Nb3Mo (Fm-3m), (111) surface by DFT (r2SCAN) -> surface energy 2.72 J/m2
monoclinic CoAs2 by hybrid DFT (HSE06) -> computed minimum direct energy gap 0.40 eV; vs measured: band gap = 0.35 eV (thermal gap, approximate)